Computed values

We ran HSEsol on Pm31CaN31S (space group P1) and found that its density is 7.94 g/cm³ and its formation energy with respect to competing phases is 29 meV atom⁻¹. When MoB2O6 (space group P-1) is calculated with DFT (r2SCAN), the volume is 12.4 Å3/atom.